DFT results

PET-OMAD-S (machine-learned potential) gives Ge2 Ta2 W1 (space group P4/mbm) (under biaxial strain of -1.5% in the (001) plane) an average volume per atom of 15.6 Å3/atom.